At the r2SCAN level, Cu substituting for Si at the coincidence interface of B20 CoSi(001) with Ti-terminated TiN(111) (one solute atom per 1.15 nm², matched at 6:15 surface cells, rotated by 0°, TiN strained by 1.5% and -2.4%) (remark: not checked against measurements; an idealized interface, with no sites tried inside the TiN; r2SCAN probably overstates its magnetism; the host has moments that may be an artifact; the interface was relaxed in a higher electronic state) shows a min E_seg vs. substitutional solute in bulk CoSi (E_seg < 0: segregation favored) of -0.71 eV.